Simulation summary

r2SCAN predicts that a neutral N vacancy in B9C3N8 in Pm (N-rich) has a formation energy of 5.88 eV. r2SCAN predicts that a neutral S-site vacancy (V(S)) in barium copper thorium sulfide Ba2Cu2ThS5 in #12 (S-rich regime) has a formation energy of 3.79 eV. r2SCAN gives a neutral Si-site vacancy (V(Si)) in GeSi8 in #141 (Si-rich regime) a formation energy of 3.87 eV. HSE06 gives a neutral O-site vacancy (V(O)) in Zn2SiO4 (zinc silicate) in #122 (O-rich regime) a formation energy of 5.32 eV. r2SCAN predicts that a neutral O-site vacancy (V(O)) in Ca2Ge7O16 in #117 (O-rich regime) has a formation energy of 3.87 eV. r2SCAN+U predicts that a neutral O-site vacancy (V(O)) in MnK2BAsO6 in #4 (O-rich regime) has a formation energy of 2.56 eV. r2SCAN predicts that a neutral O-site vacancy (V(O)) in Nb4Al3MgSr8O24 in #83 (O-rich regime) has a formation energy of 0.19 eV. r2SCAN predicts that a neutral O-site vacancy (V(O)) in copper tantalum oxide CuTaO3 in #167 (O-rich regime) has a formation energy of 4.45 eV. r2SCAN predicts that a neutral O-site vacancy (V(O)) in BiGaB2O6 in #167 (O-rich regime) has a formation energy of 5.87 eV. r2SCAN gives a neutral O-site vacancy (V(O)) in bismuth hafnium tantalum oxide BiHfTaO6 in #149 (O-rich regime) a formation energy of 5.46 eV. r2SCAN predicts that a neutral N-site vacancy (V(N)) in U2SbN2 in #139 (N-rich regime) has a formation energy of 3.10 eV. r2SCAN gives a neutral N vacancy in Li17Zn15N16 in Cmm2 (N-rich) a formation energy of 0.51 eV. r2SCAN gives a neutral O vacancy in Rh3Nb4O14 in P42/mnm (O-rich) a formation energy of 3.61 eV. r2SCAN+rVV10 gives a neutral Ge-site vacancy (V(Ge)) in CdAg2GeSe4 in #111 (Ge-rich regime) a formation energy of 3.25 eV. r2SCAN predicts that a neutral N-site vacancy (V(N)) in Be8CaC3N2 in #164 (N-rich regime) has a formation energy of 4.88 eV. r2SCAN predicts that a neutral N-site vacancy (V(N)) in Be9C3N2 in #71 (N-rich regime) has a formation energy of 5.16 eV.